1T-SSeTi by rev-vdW-DF2 -> elastic modulus C13 12.18 GPa, elastic modulus C33 43.58 GPa, elastic modulus C44 15.00 GPa, Poisson's ratio from the Hill-averaged bulk and shear moduli 0.215
CuGa2V [No. 123] by DFT (PBEsol) -> elastic modulus C13 109.4 GPa, elastic modulus C33 236.1 GPa, elastic modulus C44 88.35 GPa, Poisson's ratio from the Hill-averaged bulk and shear moduli 0.272, aggregate compressional wave velocity VP 5.693 km s⁻¹, transverse wave speed cT in a polycrystalline solid 3.185 km s⁻¹
B2GaNP2 [No. 156] by r2SCAN meta-GGA -> elastic modulus C13 52.57 GPa, elastic modulus C33 418.9 GPa, elastic modulus C44 116.5 GPa, Poisson's ratio from the Hill-averaged bulk and shear moduli 0.175, empirically predicted hardness HV 21.31 GPa, aggregate compressional wave velocity VP 9.541 km s⁻¹
Mg3MnN2O [No. 123] by r2SCAN meta-GGA -> elastic modulus C13 69.91 GPa, elastic modulus C33 315.7 GPa, elastic modulus C44 96.39 GPa, largest single-site spin moment (m_max) 2.998 Bohr magnetons, Poisson's ratio from the Hill-averaged bulk and shear moduli 0.207, aggregate compressional wave velocity VP 8.316 km s⁻¹